When a (110) film of Ba2CaTeO6 (about 12 Å thick) is calculated with HSE, the calculated VBM–CBM gap is 3.88 eV.

When the (110) surface of ordered Hf0.5Zr1.5Au (#99) (thickness t = 6.9 Å) is calculated with r²SCAN, the calculated VBM–CBM gap is 0.00 eV.

When the (110) surface of B2 RuV (thickness t = 4.2 Å) is calculated with HSE, the calculated VBM–CBM gap is 0.00 eV. Measurements on bulk RuV (CsCl type, Pm-3m) find a band gap of 0 eV (a metal, no gap).

When the (11-20) surface of LaAuO (R-3m) (8.1 Å film) is calculated with vdW-DF2, the calculated VBM–CBM gap is 1.11 eV.

We ran HSE on CaMgO8W2 (#82) and found that its calculated VBM–CBM gap is 5.13 eV.

We ran HSE on the (010) surface of GaPRb (#12) (thickness t = 4.0 Å) and found that its calculated VBM–CBM gap is 1.13 eV.

We ran WC on Hg2SeTe (I-42d) and found that its calculated VBM–CBM gap is 0.00 eV.

When a film with its surfaces parallel to the (001) planes of NiSiW (with a thickness of about 10 Å, orientation given in the ordered crystal's own axes) is calculated with HSEsol, the calculated VBM–CBM gap is 0.00 eV.